According to r2SCAN+rVV10, a surface Ru atom (bonded to 9 Ru, and to Si of the adsorbate; 1.2 Å below the adsorbate-free surface's top heavy atom) beside reacted SiI4 (split into ISi (on O and Ru) and 3 × I (on Ru)) on (2×2)-O/Ru(0001) (0.25 ML, hcp hollow) (coverage 0.99 per nm²) (remark: other products may be lower) has a shortest Ru–Ru bond of 2.58 Å, a longest Ru–Ru bond length of 2.75 Å and a d(Ru–Si_ads) of 2.31 Å.